Simulation summary

We ran DD-RSH-CAM on C2H6N4Se2 in P21/c (under an applied pressure of 1.5 GPa) and found that its calculated band gap is 2.89 eV.